Simulation summary

| Crystal | Symmetry | Case | Functional | Mean radial displacement of the defect's first coordination shell (positive outward) [angstrom] | Greatest distance moved by any host atom [angstrom] |
|---|---|---|---|---|---|
| molybdenum tungsten sulfide (MoW$_{3}$S$_{8}$) | Imm2, No. 44 | neutral S vacancy defect (site 2 of 4), 24-atom supercell | PBE+D3(BJ) | -0.043 | 0.052 |
| zirconium chloride (ZrCl$_{3}$) | P6$_{3}$/mcm, No. 193 | neutral Zr vacancy defect, 24-atom supercell | PBE+D3(BJ) | 0.049 | 0.419 |
| Cd2ZnTe3 | I-4m2 | neutral Te-on-Zn antisite, 30-atom cell | GGA-PBEsol | 0.327 | 0.495 |
| Zr$_{4}$CN | Cmmm, No. 65 | neutral N-on-C antisite, 24-atom supercell | GGA-PBEsol | -0.019 | 0.027 |
| RbKBrI | P4/mmm, No. 123 | neutral Rb-on-K antisite, 32-atom supercell | GGA-PBE | 0.064 | 0.066 |
| SnSi$_{3}$Ge$_{4}$ | P$\bar{4}$3m, No. 215 | neutral Ge vacancy defect, 32-atom supercell | r²SCAN | -0.429 | 1.546 |
| tungsten molybdenum silicide (WMo$_{2}$Si$_{6}$) | C222, No. 21 | neutral Si vacancy defect (next to 2 Mo, 5 Si and 3 W), 36-atom supercell | r²SCAN | -0.054 | 0.175 |
| Fe$_{2}$Ni intermetallic | Immm, No. 71 | neutral Fe vacancy defect, 27-atom supercell | GGA-PBEsol | -0.027 | 0.122 |
| NbRu$_{2}$Ir intermetallic | P4/mmm, No. 123 | neutral Ru-on-Ir antisite, 32-atom supercell | GGA-PBEsol | -0.006 | 0.010 |
| Ga3AlAsSb3 | R3m | neutral Sb vacancy (site 3 of 3), under -1.5% of biaxial strain in the (0001) plane (on the ordered crystal's own axes), 32-atom cell | GGA-PBEsol | -0.425 | 0.610 |
| Si2CGe | P3m1 | neutral C vacancy (site 1 of 2), 32-atom cell | GGA-PBEsol | -0.243 | 1.153 |
| Ga2AlAs3 | Cm | neutral As-on-Al antisite, 30-atom cell | GGA-PBEsol | 0.118 | 0.142 |
| B$_{4}$SbP$_{3}$ | P$\bar{4}$3m, No. 215 | neutral B vacancy defect, 32-atom supercell | GGA-PBE | -0.066 | 0.531 |
| hafnium vanadium nitride (HfVN$_{2}$) | P$\bar{6}$m2, No. 187 | neutral vanadium vacancy defect, 32-atom supercell | r²SCAN | 0.203 | 0.306 |
| Mo$_{4}$Se$_{7}$Te | P3m1, No. 156 | neutral Te-on-Mo antisite (site 4 of 4), 48-atom supercell | PBE+D3(BJ) | 0.194 | 0.394 |
| GeSi$_{9}$ | Cm, No. 8 | neutral Si vacancy defect (site 6 of 9), 30-atom supercell | r²SCAN | -0.575 | 2.096 |